Simulation summary

Ba2CaMgAl2F14 (C2/c, monoclinic), (001) surface, top layer F, then Mg, from the bulk band edges | HSE06 hybrid DFT | CBM depth below vacuum: 0.37 eV